Relaxed structures from a DFT study of a Si dangling bond (backed by two Si and one Ge) near the interface of SiO2 on Si0.5Ge0.5(001) strained to Si

They can include metastable forms and reference structures, such as a clean host or a free molecule. Learned potentials proposed many of the starting structures, and made any amorphous part.

A reaction's end (Ge44H7O69Si89, charge +1), relaxed in r2SCAN:
209
Lattice="10.8886 0 0 0 10.8886 0 0.5626 0.159 30.5215" pbc="T T T"
O 2.836 8.178 0.115
O 8.372 2.683 0.246
Si 4.41 4.151 0.605
Si 1.675 7.085 0.565
Si 7.778 7.257 0.613
Si 3.841 9.384 0.603
Si 1.299 1.279 0.698
Si 7.277 1.554 0.741
Si 9.199 9.157 0.73
Si 9.448 3.783 0.841
H 6.26 7.626 0.843
Si 2.781 5.38 1.835
Si 2.771 0.038 2.015
Ge 5.717 2.803 2.036
Si 8.341 5.474 2.05
Ge 0.154 8.228 1.973
Ge 5.382 8.37 2.147
Si 8.285 10.837 2.097
Ge 0.089 2.635 2.184
Ge 4.227 1.394 3.358
Si 1.534 4.075 3.393
Ge 4.129 6.695 3.363
Si 1.484 9.564 3.44
Si 6.997 4.149 3.487
Ge 9.739 6.793 3.452
Si 6.945 9.556 3.5
Ge 9.615 1.264 3.57
Si 2.888 2.759 4.794
Si 2.846 8.183 4.776
Si 8.324 8.168 4.824
Si 8.314 2.763 4.865
Ge 0.186 5.385 4.867
Ge 5.553 5.418 4.867
Ge 0.138 10.809 4.944
Ge 5.529 10.889 4.868
Ge 1.549 1.381 6.234
Ge 1.559 6.806 6.247
Ge 6.97 6.82 6.244
Si 4.16 9.502 6.23
Ge 6.964 1.385 6.256
Si 4.184 4.068 6.259
Si 9.665 4.06 6.267
Si 9.615 9.482 6.294
Si 8.302 5.399 7.632
Si 2.841 10.851 7.635
Ge 0.159 2.737 7.678
Ge 5.58 2.757 7.672
Si 2.871 5.415 7.665
Ge 0.143 8.163 7.668
Ge 5.575 8.209 7.653
Si 8.289 10.861 7.66
Ge 4.177 1.348 9.033
Ge 9.636 1.343 9.079
Si 1.543 4.076 9.07
Si 6.985 4.086 9.069
Ge 4.206 6.801 9.078
Ge 9.643 6.756 9.051
Si 1.514 9.525 9.059
Si 6.947 9.547 9.069
Si 8.296 8.165 10.409
Si 2.884 2.74 10.46
Si 8.306 2.749 10.484
Ge 5.607 5.411 10.486
Ge 11.031 5.376 10.471
Si 2.855 8.204 10.465
Ge 11.027 10.839 10.49
Ge 5.551 10.887 10.465
Si 9.596 9.476 11.828
Ge 1.561 1.354 11.869
Ge 6.913 1.401 11.887
Si 4.222 4.066 11.879
Si 9.662 4.06 11.899
Ge 1.539 6.777 11.858
Ge 7.007 6.81 11.884
Si 4.169 9.565 11.872
Ge 10.957 8.111 13.221
Ge 5.586 8.24 13.214
Si 8.218 10.801 13.182
Ge 11.068 2.722 13.28
Si 2.911 5.409 13.264
Si 8.342 5.411 13.3
Si 2.865 10.884 13.335
Ge 5.562 2.791 13.386
Ge 9.6 1.241 14.512
Ge 4.27 6.843 14.636
Si 1.458 9.437 14.563
Si 1.593 4.073 14.664
Si 6.916 9.537 14.683
Ge 4.174 1.39 14.835
Si 7.021 4.145 14.756
Ge 9.643 6.774 14.773
Si 10.936 10.717 15.868
Si 8.375 2.654 15.976
Si 2.804 8.162 15.972
Ge 11.13 5.38 16.104
Ge 5.82 5.708 16.132
Si 8.271 8.236 16.089
Si 3.028 2.992 16.226
Ge 5.618 10.882 16.19
O 1.087 0.894 16.553
Si 10.083 3.601 17.256
Si 7.317 1.161 17.434
Si 4.238 4.596 17.37
Si 1.834 6.576 17.402
Si 3.974 9.597 17.366
Si 9.445 9.751 17.384
Si 0.811 1.993 17.715
O 2.304 2.647 17.714
Ge 6.95 7.183 17.78
O 3.073 5.63 17.915
O 8.414 10.924 17.922
H 3.055 10.55 18.049
O 5.021 3.965 18.648
H 9.656 3.99 18.611
O 6.815 2.003 18.737
O 1.123 7.208 18.721
O 10.004 8.957 18.707
Si 5.341 8.552 18.895
O 11.227 1.175 19.028
Si 6.334 3.401 19.398
O 7.556 4.476 19.421
O 9.61 6.407 19.466
Si 10.649 7.663 19.455
Si 8.027 6.026 19.653
O 5.939 9.848 19.729
O 4.765 7.519 20.042
Si 10.945 1.222 20.617
O 5.872 3.11 20.902
O 11.059 8.126 20.949
O 9.355 1.165 20.98
O 0.695 2.599 21.14
O 7.756 6.339 21.237
Si 5.655 10.404 21.232
O 0.729 10.769 21.246
O 4.67 0.79 21.303
O 3.28 2.973 21.522
Si 4.573 7.665 21.649
Si 4.736 2.345 21.753
O 7.062 10.878 21.842
O 1.6 4.965 21.891
Si 10.961 9.435 21.895
O 3.047 7.27 22.004
Si 8.616 0.25 22.108
Si 1.794 3.345 22.05
O 4.95 9.192 22.058
O 9.383 9.714 22.159
O 5.528 6.661 22.475
Si 7.031 6.115 22.674
Si 2.337 6.066 22.817
O 7.023 4.556 23.139
O 5.232 2.534 23.288
O 0.822 9.159 23.292
O 8.748 0.984 23.536
O 1.514 2.822 23.553
O 3.483 5.236 23.609
O 1.35 6.675 23.937
O 7.715 6.982 23.863
Si 6.235 3.511 24.105
H 1.983 3.218 24.294
Si 0.685 8.051 24.454
O 10.035 7.752 24.756
Si 8.112 1.218 24.99
O 7.233 2.576 24.968
Si 3.944 5.126 25.14
O 5.374 4.389 25.165
Si 8.597 7.225 25.192
O 7.212 10.811 25.422
O 2.786 4.209 25.823
O 4.05 6.585 25.817
O 1.375 8.589 25.799
O 9.35 1.428 26.014
O 8.737 5.812 25.997
O 7.975 8.363 26.178
O 5.457 8.839 26.188
H 2.841 10.597 26.31
Si 6.903 9.557 26.404
O 0.79 2.688 26.639
Si 4.565 7.675 26.895
Si 2.172 9.44 26.912
Si 10.187 2.239 27.118
Si 2.062 3.563 27.107
O 9.389 3.612 27.473
Si 8.99 5.185 27.462
O 3.286 8.424 27.555
O 3.137 2.612 27.852
O 5.302 4.163 27.91
O 6.928 10.162 27.922
O 5.437 6.852 28.003
O 1.139 9.978 28.046
O 1.646 4.765 28.099
O 5.402 1.453 28.244
O 10.201 6.033 28.171
O 7.624 5.348 28.312
O 10.386 1.212 28.367
Si 4.593 2.827 28.508
Si 6.04 5.458 28.568
Si 6.184 0.236 28.98
Si 0.593 5.538 29.037
Si 11.062 10.791 29.047
H 8.161 7.109 29.701
O 9.95 9.773 29.671
O 1.397 6.745 29.763
O 5.131 10.219 29.836
O 7.268 0.921 29.96
O 4.465 3.13 30.1
O 10.913 4.505 30.136
H 2.443 2.35 30.238
O 5.78 5.405 30.185
O 0.979 0.348 30.377

A reaction's end (Ge44H7O69Si89, charge +1), relaxed in r2SCAN:
209
Lattice="10.8886 0 0 0 10.8886 0 0.5626 0.159 30.5215" pbc="T T T"
O 0.074 0.017 0.074
O 2.867 8.124 0.098
O 8.382 2.65 0.211
Si 4.345 4.139 0.64
Si 1.706 7.048 0.567
Si 3.931 9.278 0.613
Si 1.253 1.107 0.737
Si 7.265 1.554 0.734
Si 9.671 9.623 0.746
Si 9.458 3.751 0.803
Si 7.314 7.128 0.787
H 8.424 8.195 0.954
Si 2.797 5.396 1.89
Ge 5.689 2.78 2.019
Si 8.302 5.399 2.016
Ge 0.207 8.182 2
Ge 5.575 8.2 1.966
Si 2.801 10.803 2.01
Ge 0.136 2.638 2.143
Si 8.284 10.892 2.13
Ge 4.204 1.361 3.34
Ge 4.189 6.747 3.347
Si 1.544 4.074 3.401
Ge 9.683 6.776 3.401
Si 6.914 9.521 3.445
Si 6.995 4.1 3.488
Si 1.516 9.513 3.488
Ge 9.655 1.292 3.575
Si 2.892 2.743 4.79
Ge 0.162 5.391 4.834
Ge 5.56 5.411 4.842
Si 2.892 8.149 4.8
Si 8.311 8.176 4.792
Ge 5.55 10.873 4.833
Si 8.326 2.754 4.878
Ge 0.15 10.796 4.94
Ge 1.556 1.371 6.234
Ge 6.966 1.364 6.244
Si 4.197 4.061 6.243
Ge 1.559 6.79 6.231
Ge 6.979 6.81 6.225
Si 4.186 9.505 6.229
Si 9.668 4.07 6.265
Si 9.614 9.468 6.277
Si 8.308 5.405 7.63
Ge 5.591 8.201 7.645
Si 2.858 10.846 7.631
Si 8.292 10.846 7.65
Ge 0.164 2.737 7.668
Ge 5.594 2.753 7.658
Si 2.87 5.399 7.65
Ge 0.151 8.157 7.653
Ge 4.19 1.349 9.026
Ge 9.653 6.76 9.046
Si 1.522 9.521 9.047
Ge 9.637 1.34 9.065
Si 1.551 4.069 9.067
Si 6.99 4.085 9.061
Ge 4.207 6.796 9.061
Si 6.957 9.537 9.068
Si 8.307 8.163 10.41
Si 2.895 2.737 10.457
Si 8.312 2.748 10.475
Ge 5.609 5.41 10.475
Ge 11.04 5.376 10.464
Si 2.862 8.201 10.455
Ge 11.034 10.838 10.477
Ge 5.56 10.884 10.458
Si 9.606 9.479 11.824
Ge 1.567 1.352 11.862
Ge 6.921 1.401 11.882
Si 4.228 4.067 11.875
Si 9.668 4.06 11.891
Ge 1.547 6.777 11.852
Ge 7.011 6.809 11.877
Si 4.176 9.564 11.864
Ge 10.968 8.115 13.217
Ge 5.594 8.242 13.209
Si 8.228 10.804 13.178
Ge 11.077 2.725 13.273
Si 2.919 5.412 13.261
Si 8.348 5.412 13.294
Si 2.873 10.884 13.329
Ge 5.571 2.794 13.381
Ge 9.609 1.246 14.51
Ge 4.277 6.848 14.633
Si 1.466 9.441 14.564
Si 1.6 4.077 14.66
Si 6.924 9.541 14.678
Ge 4.181 1.394 14.829
Si 7.027 4.149 14.754
Ge 9.65 6.778 14.767
Si 10.944 10.723 15.868
Si 8.384 2.659 15.974
Si 2.813 8.168 15.974
Ge 11.138 5.387 16.1
Ge 5.827 5.715 16.131
Si 8.279 8.241 16.086
Si 3.034 2.997 16.223
Ge 5.627 10.889 16.186
O 1.092 0.895 16.565
Si 10.09 3.608 17.254
Si 7.326 1.169 17.433
Si 4.245 4.602 17.367
Si 1.842 6.582 17.403
Si 3.984 9.606 17.365
Si 9.452 9.756 17.38
Si 0.818 2.001 17.72
O 2.312 2.654 17.712
Ge 6.956 7.195 17.782
O 3.079 5.633 17.916
O 8.422 10.93 17.923
H 3.064 10.561 18.045
O 5.03 3.972 18.646
H 9.66 4.001 18.607
O 6.829 2.014 18.738
O 1.131 7.213 18.724
O 10.014 8.966 18.706
Si 5.351 8.572 18.899
O 0.351 1.195 19.043
Si 6.345 3.414 19.395
O 7.566 4.49 19.422
O 9.619 6.42 19.476
Si 10.66 7.675 19.456
Si 8.034 6.041 19.654
O 5.945 9.872 19.735
O 4.778 7.543 20.052
Si 10.953 1.247 20.63
O 5.885 3.129 20.902
O 9.361 1.194 20.994
O 11.071 8.146 20.95
O 0.7 2.626 21.152
O 7.76 6.353 21.24
Si 5.656 10.435 21.233
O 4.666 0.819 21.303
O 0.728 10.792 21.267
O 3.287 3.018 21.514
Si 4.738 2.376 21.748
Si 4.583 7.694 21.657
O 7.06 10.918 21.849
O 1.593 4.995 21.934
Si 10.956 9.451 21.898
O 3.058 7.292 22.014
Si 8.618 0.269 22.11
Si 1.802 3.371 22.06
O 4.95 9.225 22.063
O 9.373 9.726 22.145
O 5.542 6.702 22.491
Si 7.041 6.14 22.68
Si 2.356 6.095 22.841
O 7.022 4.583 23.15
O 5.227 2.563 23.287
O 0.795 9.175 23.308
O 8.767 0.981 23.551
O 1.542 2.822 23.557
O 3.51 5.255 23.612
O 7.738 7 23.868
O 1.407 6.722 23.989
Si 6.236 3.531 24.108
H 2.019 3.216 24.294
Si 0.692 8.081 24.484
O 10.058 7.725 24.802
Si 8.097 1.218 24.989
O 7.239 2.588 24.957
Si 3.949 5.125 25.147
O 5.383 4.396 25.186
Si 8.597 7.239 25.212
O 7.177 10.82 25.396
O 2.787 4.19 25.798
O 4.032 6.575 25.845
O 1.347 8.678 25.83
O 8.693 5.833 26.035
O 9.311 1.412 26.052
O 7.984 8.401 26.175
O 5.455 8.818 26.19
H 2.885 10.634 26.34
Si 6.885 9.572 26.394
O 0.757 2.701 26.607
Si 4.563 7.664 26.913
Si 2.207 9.478 26.931
Si 10.164 2.263 27.111
Si 2.031 3.577 27.078
O 9.372 3.627 27.481
Si 8.956 5.201 27.497
O 3.288 8.432 27.563
O 3.076 2.615 27.849
O 6.898 10.208 27.895
O 5.247 4.15 27.956
O 1.605 4.803 28.032
O 5.42 6.839 28.029
O 1.221 10.048 28.117
O 10.16 6.051 28.21
O 5.339 1.47 28.329
O 10.411 1.239 28.379
O 7.59 5.324 28.35
Si 4.507 2.833 28.56
Si 6.005 5.44 28.601
Si 6.156 0.235 28.997
Si 0.578 5.54 29.03
Si 10.987 10.764 28.997
O 9.904 9.71 29.623
O 1.404 6.719 29.773
H 7.777 7.241 29.839
O 5.12 10.19 29.827
O 7.27 0.896 29.961
H 2.294 1.832 29.991
O 4.273 3.166 30.139
O 10.931 4.456 30.095
O 5.743 5.372 30.214

A reaction's end (Ge44H7O69Si89, charge +1), relaxed in r2SCAN:
209
Lattice="10.8886 0 0 0 10.8886 0 0.5626 0.159 30.5215" pbc="T T T"
O 2.867 8.162 0.14
O 8.389 2.641 0.234
Si 7.369 7.653 0.531
Si 4.4 4.155 0.607
Si 1.698 7.081 0.567
Si 3.925 9.332 0.628
Si 1.344 1.235 0.691
Si 9.18 9.171 0.695
Si 7.282 1.527 0.753
Si 9.487 3.702 0.836
H 7.787 6.15 0.883
Si 2.798 5.387 1.851
Ge 0.133 8.227 1.934
Ge 5.7 2.777 2.023
Ge 5.587 8.249 1.982
Si 2.809 10.877 2.006
Si 8.283 10.828 2.118
Ge 0.139 2.589 2.194
Si 8.43 5.268 2.214
Ge 4.199 6.726 3.312
Ge 4.211 1.381 3.366
Si 1.536 4.083 3.389
Ge 9.701 6.839 3.432
Si 1.483 9.544 3.423
Si 6.954 4.062 3.549
Si 6.888 9.559 3.493
Ge 9.628 1.244 3.572
Si 2.872 8.161 4.737
Si 2.88 2.76 4.797
Ge 0.159 5.383 4.846
Si 8.283 8.195 4.824
Si 8.328 2.711 4.901
Ge 5.536 5.422 4.869
Ge 0.15 10.788 4.944
Ge 5.528 10.894 4.879
Ge 1.545 1.375 6.233
Ge 1.557 6.811 6.215
Ge 6.966 6.812 6.243
Si 4.148 9.499 6.218
Ge 6.948 1.367 6.285
Si 4.175 4.067 6.262
Si 9.656 4.061 6.267
Si 9.609 9.476 6.293
Si 8.297 5.4 7.636
Ge 5.562 8.205 7.645
Si 2.837 10.845 7.634
Ge 0.155 2.733 7.677
Ge 5.574 2.764 7.68
Si 2.851 5.413 7.655
Ge 0.145 8.158 7.658
Si 8.285 10.847 7.672
Ge 4.173 1.343 9.032
Ge 9.646 6.755 9.048
Ge 9.628 1.342 9.08
Si 1.538 4.072 9.07
Si 6.978 4.089 9.074
Ge 4.192 6.8 9.07
Si 1.508 9.524 9.057
Si 6.938 9.532 9.072
Si 8.293 8.157 10.41
Si 2.881 2.735 10.46
Si 8.299 2.748 10.486
Ge 5.596 5.413 10.484
Ge 11.027 5.373 10.473
Si 2.848 8.203 10.464
Ge 11.022 10.837 10.49
Ge 5.546 10.882 10.465
Si 9.59 9.474 11.827
Ge 1.555 1.352 11.87
Ge 6.907 1.398 11.888
Si 4.216 4.064 11.878
Si 9.656 4.057 11.9
Ge 1.535 6.774 11.858
Ge 7 6.807 11.885
Si 4.163 9.563 11.871
Ge 10.953 8.11 13.221
Ge 5.582 8.24 13.215
Si 8.213 10.799 13.182
Ge 11.064 2.721 13.281
Si 2.906 5.408 13.265
Si 8.336 5.408 13.301
Si 2.861 10.882 13.336
Ge 5.557 2.789 13.386
Ge 9.596 1.239 14.513
Ge 4.266 6.842 14.636
Si 1.454 9.435 14.565
Si 1.589 4.072 14.665
Si 6.911 9.536 14.684
Ge 4.169 1.389 14.835
Si 7.016 4.142 14.758
Ge 9.639 6.772 14.773
Si 10.933 10.716 15.869
Si 8.372 2.652 15.978
Si 2.802 8.162 15.976
Ge 11.126 5.38 16.105
Ge 5.816 5.707 16.133
Si 8.268 8.235 16.089
Si 3.023 2.991 16.228
Ge 5.614 10.882 16.191
O 1.083 0.894 16.555
Si 10.079 3.6 17.257
Si 7.314 1.161 17.436
Si 4.234 4.595 17.37
Si 1.831 6.575 17.405
Si 3.973 9.597 17.37
Si 9.442 9.75 17.384
Si 0.807 1.992 17.718
O 2.3 2.646 17.716
Ge 6.949 7.182 17.78
O 3.068 5.628 17.917
O 8.411 10.922 17.923
H 3.053 10.55 18.052
O 5.019 3.964 18.648
H 9.651 3.989 18.612
O 6.813 2.003 18.74
O 1.12 7.208 18.723
O 10.001 8.956 18.707
Si 5.345 8.554 18.896
O 11.225 1.173 19.031
Si 6.332 3.402 19.398
O 7.554 4.477 19.421
O 9.607 6.406 19.468
Si 10.646 7.663 19.457
Si 8.024 6.026 19.656
O 5.947 9.85 19.731
O 4.773 7.522 20.045
Si 10.945 1.222 20.621
O 5.87 3.116 20.903
O 9.355 1.169 20.986
O 11.053 8.127 20.951
O 0.696 2.599 21.14
O 7.755 6.336 21.241
Si 5.659 10.41 21.231
O 4.67 0.794 21.294
O 0.726 10.769 21.252
O 3.279 2.974 21.526
Si 4.578 7.672 21.652
Si 4.736 2.346 21.752
O 7.061 10.889 21.849
O 1.604 4.97 21.88
Si 10.956 9.435 21.899
Si 1.792 3.35 22.049
O 3.051 7.275 22
Si 8.616 0.256 22.116
O 4.951 9.2 22.058
O 9.378 9.716 22.164
O 5.532 6.674 22.483
Si 7.032 6.116 22.68
Si 2.343 6.068 22.809
O 7.014 4.558 23.144
O 5.234 2.526 23.287
O 0.814 9.155 23.296
O 8.757 0.989 23.544
O 1.506 2.837 23.554
O 3.489 5.236 23.599
O 1.357 6.672 23.932
O 7.723 6.976 23.871
Si 6.229 3.509 24.108
H 1.96 3.249 24.295
Si 0.689 8.043 24.456
O 10.045 7.729 24.769
Si 8.118 1.227 24.997
O 7.234 2.582 24.97
Si 3.943 5.136 25.133
O 5.36 4.376 25.169
Si 8.6 7.221 25.203
O 7.22 10.819 25.427
O 2.769 4.248 25.825
O 4.067 6.597 25.8
O 1.386 8.584 25.796
O 9.351 1.448 26.025
O 8.718 5.817 26.026
O 7.987 8.373 26.177
O 5.468 8.842 26.188
H 2.865 10.585 26.29
Si 6.912 9.562 26.405
O 0.798 2.7 26.633
Si 4.578 7.675 26.891
Si 2.189 9.437 26.902
Si 10.196 2.258 27.124
Si 2.073 3.568 27.106
O 9.401 3.63 27.495
Si 9.002 5.206 27.493
O 3.297 8.42 27.552
O 3.174 2.623 27.818
O 5.362 4.158 27.919
O 6.938 10.161 27.924
O 5.449 6.843 27.995
O 1.156 9.993 28.028
O 1.652 4.736 28.135
O 10.23 6.052 28.172
O 5.425 1.456 28.256
O 10.414 1.232 28.372
O 7.663 5.391 28.385
Si 4.62 2.833 28.502
Si 6.066 5.467 28.588
Si 6.186 0.224 28.987
Si 0.607 5.545 29.049
Si 11.081 10.799 29.034
H 7.545 7.658 29.631
O 9.956 9.787 29.64
O 1.434 6.741 29.758
O 5.125 10.211 29.827
O 7.277 0.886 29.976
O 4.455 3.144 30.09
H 2.455 2.323 30.227
O 10.893 4.54 30.16
O 5.779 5.411 30.199
O 0.994 0.324 30.378

A reaction's end (Ge44H7O69Si89, charge +1), relaxed in r2SCAN:
209
Lattice="10.8886 0 0 0 10.8886 0 0.5626 0.159 30.5215" pbc="T T T"
O 8.392 2.601 0.245
O 2.898 8.093 0.177
Si 1.714 7.034 0.615
Si 1.34 1.174 0.693
Si 4.423 4.157 0.656
Si 9.177 9.096 0.731
Si 3.961 9.253 0.658
Si 7.282 1.502 0.78
Si 9.481 3.704 0.812
Si 7.596 7.301 0.989
Si 2.818 5.37 1.908
Ge 0.169 8.23 1.95
Si 8.325 5.356 2.026
Ge 5.647 8.169 2.007
Si 2.828 10.833 2.014
Ge 5.729 2.778 2.068
Si 8.277 10.777 2.135
Ge 0.142 2.583 2.163
Ge 4.192 1.393 3.363
Si 1.513 4.07 3.397
Ge 4.192 6.737 3.354
Ge 9.652 6.832 3.379
Si 1.49 9.544 3.449
Ge 9.618 1.249 3.549
Si 7.003 4.116 3.525
Si 6.867 9.565 3.528
Si 2.861 2.764 4.814
Ge 0.139 5.389 4.841
Si 2.869 8.17 4.77
Si 8.279 8.192 4.83
Ge 5.508 0.025 4.893
Si 8.323 2.728 4.885
Ge 5.553 5.419 4.872
Ge 0.134 10.801 4.942
Ge 1.536 1.37 6.241
Ge 1.537 6.807 6.215
Si 4.148 9.509 6.239
Ge 6.954 1.384 6.281
Si 4.181 4.07 6.26
Si 9.65 4.063 6.265
Ge 6.965 6.813 6.255
Si 9.607 9.478 6.292
Si 8.296 5.399 7.649
Ge 0.158 2.74 7.684
Ge 5.582 2.77 7.688
Si 2.848 5.408 7.659
Ge 0.146 8.164 7.668
Ge 5.567 8.212 7.659
Si 2.833 10.846 7.652
Si 8.28 10.85 7.672
Ge 4.17 1.357 9.036
Ge 9.617 1.355 9.078
Si 1.534 4.08 9.078
Si 6.972 4.1 9.087
Ge 4.18 6.811 9.07
Ge 9.641 6.765 9.052
Si 1.5 9.532 9.071
Si 6.936 9.544 9.08
Si 8.29 8.168 10.421
Si 2.881 2.743 10.473
Si 8.293 2.757 10.499
Ge 5.588 5.425 10.494
Ge 11.025 5.386 10.482
Si 2.844 8.212 10.478
Ge 5.543 10.894 10.475
Ge 11.014 10.85 10.498
Si 9.585 9.486 11.836
Ge 1.55 1.362 11.877
Ge 6.902 1.409 11.899
Si 4.212 4.077 11.889
Si 9.653 4.069 11.907
Ge 1.532 6.784 11.87
Ge 6.994 6.821 11.893
Si 4.161 9.575 11.88
Ge 10.95 8.123 13.232
Ge 5.58 8.254 13.229
Si 8.21 10.811 13.196
Ge 11.063 2.734 13.293
Si 2.904 5.419 13.28
Si 8.332 5.42 13.311
Si 2.857 10.893 13.347
Ge 5.555 2.802 13.4
Ge 9.593 1.254 14.523
Ge 4.265 6.855 14.648
Si 1.45 9.448 14.576
Si 1.585 4.085 14.678
Si 6.909 9.551 14.699
Ge 4.165 1.402 14.845
Si 7.013 4.156 14.771
Ge 9.634 6.786 14.783
Si 10.931 10.732 15.881
Si 8.372 2.666 15.99
Si 2.8 8.174 15.986
Ge 11.122 5.393 16.118
Ge 5.817 5.725 16.148
Si 8.267 8.25 16.103
Si 3.023 3.005 16.241
Ge 5.61 10.896 16.206
O 1.083 0.91 16.563
Si 10.079 3.612 17.272
Si 7.313 1.176 17.449
Si 4.236 4.609 17.384
Si 1.83 6.589 17.415
Si 3.969 9.607 17.383
Si 9.442 9.765 17.398
Si 0.808 2.004 17.73
O 2.301 2.659 17.728
Ge 6.95 7.199 17.796
O 3.068 5.641 17.927
O 8.408 10.936 17.934
H 3.048 10.56 18.063
H 9.65 4.001 18.627
O 6.817 2.023 18.75
O 5.022 3.981 18.661
O 1.122 7.226 18.731
O 10.003 8.972 18.72
Si 5.342 8.569 18.912
O 11.228 1.183 19.041
Si 6.337 3.422 19.412
O 7.558 4.497 19.433
O 9.612 6.423 19.477
Si 10.651 7.68 19.47
Si 8.03 6.046 19.672
O 5.935 9.873 19.737
O 4.781 7.535 20.063
Si 10.95 1.238 20.632
O 5.879 3.133 20.916
O 9.36 1.183 20.993
O 11.065 8.144 20.96
O 0.702 2.619 21.143
Si 5.656 10.429 21.242
O 4.673 0.816 21.314
O 7.763 6.361 21.254
O 0.733 10.786 21.264
O 3.285 2.999 21.522
Si 4.584 7.688 21.671
Si 4.739 2.371 21.765
O 7.067 10.9 21.846
O 1.607 4.986 21.902
Si 10.964 9.45 21.911
O 3.058 7.288 22.016
Si 8.62 0.265 22.119
Si 1.799 3.365 22.057
O 4.949 9.221 22.068
O 9.384 9.727 22.164
O 5.547 6.702 22.505
Si 7.046 6.142 22.698
Si 2.349 6.084 22.83
O 7.027 4.58 23.149
O 5.229 2.563 23.3
O 0.821 9.172 23.307
O 8.756 0.993 23.547
O 1.523 2.834 23.555
O 3.502 5.255 23.613
O 7.746 6.994 23.887
O 1.363 6.692 23.951
Si 6.24 3.535 24.116
H 1.997 3.218 24.299
Si 0.704 8.068 24.477
O 10.059 7.766 24.8
Si 8.125 1.238 25.002
O 7.241 2.595 24.966
Si 3.954 5.142 25.148
O 5.389 4.411 25.184
Si 8.612 7.252 25.227
O 7.216 10.84 25.44
O 2.802 4.208 25.812
O 4.05 6.597 25.832
O 1.418 8.613 25.803
O 9.369 1.48 26.008
O 8.735 5.854 26.056
O 7.985 8.404 26.189
O 5.463 8.841 26.223
Si 6.901 9.583 26.424
H 2.846 10.617 26.415
O 0.831 2.656 26.626
Si 4.574 7.669 26.927
Si 2.176 9.435 26.965
Si 10.222 2.26 27.123
Si 2.062 3.585 27.098
H 7.282 2.43 27.47
O 9.521 3.689 27.483
Si 9.022 5.235 27.52
O 3.292 8.41 27.595
O 3.12 2.667 27.89
O 6.922 10.2 27.932
O 5.349 4.118 27.972
O 1.604 4.808 28.039
O 5.449 6.818 28.013
H 7.661 2.308 28.091
O 1.1 9.929 28.082
O 10.199 6.112 28.246
O 10.387 1.204 28.363
O 5.259 1.387 28.361
O 7.659 5.359 28.39
Si 4.563 2.825 28.579
Si 6.064 5.441 28.612
Si 6.138 0.2 29.027
Si 0.597 5.542 29.054
Si 11.017 10.764 29.064
O 9.88 9.76 29.68
O 1.446 6.691 29.813
O 5.141 10.11 29.849
O 7.208 0.89 30.02
O 10.925 4.452 30.106
H 2.472 2.213 30.2
O 4.412 3.163 30.16
O 5.782 5.404 30.224
O 0.924 0.298 30.409
